DFT results

Crystal & Symmetry & System & Theory & Remark & Result & experimental value \\
\hline
Ni2In-type Zr$_{2}$Al & - & - & DFT-PBEsol & - & lattice constant a 4.861 Å; lattice constant c 5.862 Å & a = 4.904, c = 5.94 Å (hexagonal) \\
O4 Si1 Sn1 & Pc & point defect $\mathrm{Sb_{Si}}$, 1 out of 4 & DFT (LDA) & - & lattice constant a 5.468 Å; lattice constant b 8.490 Å; lattice constant c 4.092 Å; mean distance from the doped site to its 4 nearest neighbours 1.916 Å; change in volume per atom 3.991 % & - \\
w-BN & P63mc & Hg substituting for B, 1 in 18 & DFT-PBEsol & - & lattice constant a 2.603 Å; lattice constant c 4.330 Å; mean distance from the doped site to its 4 nearest neighbours 1.997 Å; change in volume per atom 7.977 % & - \\
As5 Ga7 P1 Sb1 & Cm & - & DFT (r2SCAN) & - & lattice constant a 6.986 Å; lattice constant b 4.034 Å; lattice constant c 23.18 Å & - \\
CuPt-ordered InGaP$_{2}$ & - & point defect $\mathrm{Ti_{In}}$, 1 out of 7 & DFT-PBEsol & - & lattice constant a 3.972 Å; lattice constant c 19.71 Å; mean distance from the doped site to its 4 nearest neighbours 2.388 Å; change in volume per atom -1.127 % & - \\
Si3 W2 Zr3 & P6$_{3}$/mcm & - & DFT-PBEsol & - & lattice constant a 7.666 Å; lattice constant c 5.230 Å & - \\
Pd & Fm-3m & - & DFT (r2SCAN) & - & lattice constant a 3.907 Å; density 11.85 g/cm³; mean distance to the nearest neighbour 2.763 Å; mean distance from Pd to its 12 nearest neighbours 2.763 Å & a = 3.89 Å (fcc, 298 K), density 12 g/cm³ (at STP) \\
GeSi2N4 & Pm & C substituting for N (site 3 of 8), 12.5% C & DFT-PBE & - & lattice constant a 7.935 Å; lattice constant b 3.025 Å; lattice constant c 7.846 Å; mean distance from the doped site to its 3 nearest neighbours 1.830 Å; change in volume per atom 2.695 % & - \\
C15 CsBi$_{2}$ & - & point defect $\mathrm{Pb_{Bi}}$, 1 out of 16 & DFT (r2SCAN) & - & lattice constant a 9.767 Å; mean distance from the doped site to its 6 nearest neighbours 3.451 Å; change in volume per atom 0.284 % & - \\
S7 Te1 V2 W2 & P3m1 & point defect $\mathrm{P_{S}}$ (site 7 of 7), 4.76% P substitution & PBE+D3(BJ) & - & lattice constant a 3.197 Å; lattice constant c 23.82 Å; mean distance from the doped site to its 3 nearest neighbours 2.431 Å; change in volume per atom -0.464 % & - \\
Mo3 Se8 W1 & Pmm2 & point defect $\mathrm{Nb_{Mo}}$ (site 1 of 3), 1 out of 6 & rev-vdW-DF2 & - & lattice constant a 3.328 Å; lattice constant b 12.87 Å; lattice constant c 5.765 Å; mean distance from the doped site to its 6 nearest neighbours 2.571 Å; change in volume per atom 0.247 % & - \\
As2 Bi1 O8 Sb1 & Pm & point defect $\mathrm{Si_{As}}$ (site 2 of 2), 1 out of 6 & rVV10 & - & lattice constant a 4.852 Å; lattice constant b 7.210 Å; lattice constant c 5.107 Å; mean distance from the doped site to its 4 nearest neighbours 1.650 Å; change in volume per atom -1.921 % & - \\
Mo2 Se1 Te7 W2 & Pm & - & PBE+D3(BJ) & - & lattice constant a 6.275 Å; lattice constant b 3.447 Å; lattice constant c 13.43 Å & - \\
C6 Hf1 Mo3 Ta2 & Pm & - & DFT-PBEsol & - & lattice constant a 5.408 Å; lattice constant b 3.119 Å; lattice constant c 7.650 Å; density 11.59 g/cm³; mean distance to the nearest neighbour 2.168 Å; β of the conventional cell 90.43 ° & - \\
hexagonal La2O3 & P-3m1 & - & DFT-PBEsol & - & lattice constant a 3.910 Å; lattice constant c 6.045 Å; density 6.760 g/cm³; mean distance to the nearest neighbour 2.421 Å; shortest distance between two atoms 2.351 Å & a = 3.937, c = 6.13 Å (hexagonal), density 6.51 g/cm³ (approximate) \\
Cr & Im-3m & - & DFT-PBE & doubtful & lattice constant a 2.846 Å & a = 2.881 Å (cubic, unreacted Cr layer in SiC/Cr/SiC diffusion bond, X-ray diffraction) \\